Cu3SbTe4 [I-42m], (100) face, 15.1 Å film
functional: PET-OMat-S (machine-learned potential)
surface energy γ: 0.42 J/m^2

LiYbCu2P2 [P-3m1], (10-10) face, 13.6 Å film
functional: r²SCAN
surface energy γ: 1.61 J/m^2

Ta2NbRu [Fm-3m], (110) face, 6.8 Å film
functional: PBEsol
surface energy γ: 2.88 J/m^2

AuCuSi [F-43m], (110) face, 8.1 Å film
functional: r²SCAN
surface energy γ: 0.92 J/m^2